| crystal | symmetry | system | method | remark | result |
|---|---|---|---|---|---|
| Hf2(CN2)N2 | P-3m1 | N vacancy, site 2d at 1/3 2/3 0.61 | r2SCAN with HSE06 band edges | further charges may be stable | no. of unpaired e⁻ (charge +3) 0.00; no. of unpaired e⁻ (charge +2) 1; no. of unpaired e⁻ (charge +1) 0.00; no. of unpaired e⁻ (charge 0) 1; no. of unpaired e⁻ (charge -1) 0.00 |
| MgScGaO4 | Imma | hydrogen at an interstitial site | DFT-HSE06 | - | (+/-) thermodynamic transition level above the valence band edge 4.34 eV; (+/-) thermodynamic transition level below the conduction band edge 0.44 eV |